With r2SCAN meta-GGA, we obtain for Ca$_{5}$Sn$_{2}$Te$_{8}$ [Immm] a net magnetic moment μ of 0.0 Bohr magnetons per atom.
With r2SCAN meta-GGA, we obtain for Ag$_{3}$OsO$_{6}$ [R-3] a maximum local magnetic moment of 0.16 Bohr magnetons, a magnetisation μ$_{0M}$ of 0.09 T, an unsigned degree of spin polarisation at E$_{F}$ of 75 % and an energy of the lowest non-ferromagnetic order relative to the ferromagnetic state of 5 meV per magnetic atom.
Calculations on Pb$_{17}$BiTi$_{6}$O$_{36}$ [P1] with r2SCAN+rVV10 yield a crystal density of 8.11 g cm⁻³, an E$_{hull}$ (compound itself excluded from the hull) of 85 meV atom⁻¹ and an E$_{coh}$ of 4.92 eV per atom.
With r2SCAN+rVV10, we obtain for Gd$_{2}$O$_{3}$ [P6$_{3}$mc] a calculated VBM–CBM gap of 4.0 eV. In the lab, Gd2O3 (cubic, Ia-3) shows a band gap of 5.4 eV.
With r2SCAN meta-GGA, we obtain for Ta$_{6}$Au$_{5}$C$_{4}$ [P-3m1] a shear modulus μ of 89 GPa and a Young's modulus of 234 GPa.
Calculations on the (0001) facet of Zr$_{5}$Pd$_{6}$Sn$_{9}$ [R3m] with r2SCAN meta-GGA yield a surface energy of 0.2 J/m².
With DFT (PBEsol), we obtain for LaNi$_{2}$Ir$_{3}$ [P6/mmm] a shear modulus μ of 95 GPa and a Young's modulus of 250 GPa.
Calculations on LiCuFe4O8 [P43212] with r2SCAN+U yield a heat of formation of -1.6 eV per atom.